Calculated properties

- the product complex of the gas-phase ligand exchange GaH2(CH3) + AlH3 → GaH3 + AlH2(CH3), singlet: ωB97X-D3(BJ) d(Ga–C) for the bond broken by the reaction 3.86 Å, Mayer bond index of the Ga-C bond that the reaction cleaves 0.00, d(Al–H) for the bond broken by the reaction 3.51 Å, Mayer bond index of the Al-H bond that the reaction cleaves 0.00, separation of the gallium and hydrogen atoms between which the reaction forms a bond 1.55 Å, Mayer bond order of the new Ga–H bond made by the reaction 0.96
- product-side complex on the gas-phase ligand-exchange pathway from GaH2(C2H5) + BH3 to GaH3 + BH2CH2CH3, singlet: ωB97X-D3(BJ) d(Ga–C) for the bond broken by the reaction 3.38 Å, Mayer bond index of the Ga-C bond that the reaction cleaves 0.00, d(B–H) for the bond broken by the reaction 1.31 Å, Mayer bond index of the B-H bond that the reaction cleaves 0.50, separation of the gallium and hydrogen atoms between which the reaction forms a bond 1.76 Å, Mayer bond order of the new Ga–H bond made by the reaction 0.45